Simulation summary

Pd-for-Al substitution at the (211) twin boundary in θ-CuAl₂, solute on the Al site 1.5 Å away from the interface plane, boundary area of 0.74 nm² per solute atom / DFT-r2SCAN (remark: not checked against measurements) / solute binding energy relative to a substitutional site in bulk CuAl₂, negative if bound -0.44 eV